DFT results

PBEsol run on cubic nickel silicide NiSi2 (space group Fm-3m), substitutional sulfur impurity at the nickel site (remark: not checked against measurements) finished: elastic dipole P, with Pij = P δij (positive for expansion of the host) = 11.2 eV